Computed values

At the PET-MAD-S 1.6 (machine-learned potential) level, Pb₃SnS₄(101̄0) surface in R3̄m, rhombohedral (d_slab = 4.8 Å) shows a surface energy per unit area of 0.28 J m⁻².

At the SevenNet-0 (machine-learned potential) level, the (11-20) surface of SrIrZn2 in R-3m (10.7 Å film) shows a surface energy per unit area of 0.91 J m⁻².

At the r²SCAN level, the (110) surface of YSc4Hf in Amm2 (8.3 Å film) (remark: doubtful: it includes the strain energy of another functional's geometry) shows a surface energy per unit area of 1.44 J m⁻².

At the HSEsol level, B19 MoPt(110) surface (d_slab = 8.1 Å) (remark: doubtful: it includes the strain energy of another functional's geometry) shows a surface energy per unit area of 3.32 J m⁻².

At the LDA level, TiCoAl(100) surface in I4mm, tetragonal (d_slab = 7.0 Å) (remark: doubtful: it includes the strain energy of another functional's geometry) shows a surface energy per unit area of 2.66 J m⁻².

At the vdW-DF3-opt1 level, Y₂ZrP₃(100) surface in I4/mmm, tetragonal (d_slab = 5.8 Å) (remark: doubtful: it includes the strain energy of another functional's geometry) shows a surface energy per unit area of 1.77 J m⁻².

At the r²SCAN level, Ti₂TaNbN₄(100) surface in I4/mmm, tetragonal (d_slab = 8.6 Å) shows a surface energy per unit area of 1.35 J m⁻².

According to HSE06, the (100) surface of LaGe in Cmcm (4.5 Å film) (remark: doubtful: it includes the strain energy of another functional's geometry) has a surface energy per unit area of 1.21 J m⁻².